Simulation summary

LaAg3In2 in Cmmm
functional: DFT (PBEsol)
longitudinal acoustic velocity (polycrystalline average): 3.916 km s⁻¹
v_t (polycrystal): 2.090 km s⁻¹
θ_D from the mean sound velocity: 248.3 K

TiCoAl2 in P4/mmm
functional: PET-OMat-S (machine-learned potential)
V/N: 14 Å³ per atom

ordered Cs0.75K0.25H in Pm-3m
functional: HSE06 hybrid DFT
calculated bandgap energy: 2.6 eV

Zn5Se3STe in Cm, -1% biaxial strain in the (001) plane
functional: r2SCAN meta-GGA
remark: without LO-TO splitting
highest optical phonon frequency at Γ: 310 cm⁻¹

Na3UO4 in I4/mmm
functional: HSE06 hybrid DFT
E_form: -2.6 eV/atom
experimental value: Na3UO4 (phase not stated): formation enthalpy = -2025.1 kJ/mol, or -2.6236 eV/atom (298 K)

CaCu2C2 in Fddd, in the CaRu2C2 lattice
functional: r2SCAN meta-GGA
bulk resistivity at room temperature: 62 μΩ·cm

Ga3Al3TeSe2S3 in P31m
functional: MACE-MPA-0+D3(BJ) (machine-learned potential)
Hill shear modulus: 12.95 GPa
Hill-averaged Young's modulus: 32.19 GPa
Γ-point frequency of the computational cell's topmost phonon branch: 401.3 cm⁻¹
GaAlTeS–GaAlSeS mixing energy (P3m1 endmembers as reference): -0.827 meV atom⁻¹
Poisson's ratio (Voigt–Reuss–Hill average): 0.243

ZrReSn2S8 in C2/m
functional: DFT (PBEsol)
density of states N(E) averaged over approximately E_F ± 0.4 eV: 0.490 states/eV per atom

POFCl2 in P21/c, under 2 GPa pressure
functional: r2SCAN+D3(BJ)
remark: without LO-TO splitting
highest optical phonon frequency at Γ: 1329 cm⁻¹

MgHf2Ti in P4/mmm
functional: mBEEF
density of states N(E) averaged over approximately E_F ± 0.2 eV: 0.853 states/eV per atom
avg. Fermi velocity v_F: 2.812 10⁵ m/s

LaScCo4Ni2C2 in I4/mmm
functional: MS-PBEl
density of states N(E) averaged over approximately E_F ± 0.4 eV: 0.653 states/eV per atom

RbKO in F-43m
functional: HSE06 hybrid DFT
cell parameter a: 6.605 Å
theoretical density: 3.241 g cm⁻³
average nearest-neighbour interatomic distance: 2.860 Å